Al2Co4ScZr in P4/mmm, #123 by hybrid DFT (HSE06) (remark: doubtful: the reference from which the result counts may be unsound) → enthalpy of mixing ΔH_mix from the Pm-3m end members ZrCo2Al and ScCo2Al -70.34 meV atom⁻¹